{"formula": "ZnMn4N5", "sg": "I4/m", "case": "compare: mixture", "xc": "PBEsol against the same mixture relaxed again", "PBEsol energy relative to the mixture of competing phases [meV per atom]": 59}
{"formula": "Sc2Mg6N", "sg": "P-3m1", "case": "compare: mixture", "xc": "PBEsol against the same mixture relaxed again", "PBEsol energy relative to the mixture of competing phases [meV per atom]": 5}
{"formula": "CuZnS2", "sg": "R3m", "case": "compare: mixture", "xc": "PBEsol against the same mixture relaxed again", "PBEsol energy relative to the mixture of competing phases [meV per atom]": 46}
{"formula": "SmPd2Bi", "sg": "Fm-3m", "case": "compare: mixture", "xc": "PBEsol against the same mixture", "PBEsol energy relative to the mixture of competing phases [meV per atom]": 85}
{"formula": "NaSrMg", "sg": "P3m1", "case": "compare: mixture", "xc": "PBEsol against the same mixture", "PBEsol energy relative to the mixture of competing phases [meV per atom]": 29}
{"formula": "V2SnC MAX phase", "sg": "P63/mmc", "case": "compare: mixture", "xc": "PBEsol against the same mixture relaxed again", "PBEsol energy relative to the mixture of competing phases [meV per atom]": -14}
{"formula": "SrAg6Al4Ge2O12", "sg": "C2/m", "case": "compare: mixture", "xc": "PBEsol against the same mixture relaxed again", "PBEsol energy relative to the mixture of competing phases [meV per atom]": 20}
{"formula": "Ni2InGa", "sg": "Pmm2", "case": "compare: mixture", "xc": "PBEsol against the same mixture relaxed again", "PBEsol energy relative to the mixture of competing phases [meV per atom]": 57}
{"formula": "NaLi2Sn", "sg": "Fm-3m", "case": "compare: mixture", "xc": "PBEsol against the same mixture relaxed again", "PBEsol energy relative to the mixture of competing phases [meV per atom]": 33}
{"formula": "Lu2Ge3O9", "sg": "P2_13", "case": "compare: mixture", "xc": "PBEsol against the same mixture relaxed again", "PBEsol energy relative to the mixture of competing phases [meV per atom]": 91}
{"formula": "In3SnO6", "sg": "R-3", "case": "compare: mixture", "xc": "PBEsol against the same mixture relaxed again", "PBEsol energy relative to the mixture of competing phases [meV per atom]": 72}
{"formula": "Sc3SiB5", "sg": "R32", "case": "compare: mixture", "xc": "PBEsol against the same mixture relaxed again", "PBEsol energy relative to the mixture of competing phases [meV per atom]": 31}